First-principles data

NbFeAs [F-43m] | revTPSS | electron effective mass: 0.30 m_e
D022 VAl3 [I4/mmm, tetragonal], P = 3 GPa | r2SCAN | average Fermi velocity: 2.270 10⁵ m/s
rock salt HfN [Fm-3m, cubic], P = 4.5 GPa | PBEsol | cell length a: 4.479 angstrom | theoretical density: 14.23 g/cm³ | average nearest-neighbor distance ⟨dNN⟩: 2.239 angstrom | smallest first-neighbour distance of hafnium: 2.239 angstrom | distance from Hf to its farthest first-shell neighbor: 2.239 angstrom | ΔV/V0: -1.521 %; vs experiment: HfN (Fm-3m) at ambient pressure: density 13.7 g/cm³; HfN (cubic, Fm-3m) at ambient pressure: a = 4.53 Å (298 K)
C11b Ti2Pd, +1.5% biaxial strain parallel to (001) | PBEsol | product of resistivity and electron mean free path in the ab plane: 10.02 10⁻¹⁶ Ω m² | ρ0 × λ (∥ c): 14.86 10⁻¹⁶ Ω m² | elastic strain energy: 4.218 meV atom⁻¹ | average in-plane normal stress (+ tensile, − compressive): 2.984 GPa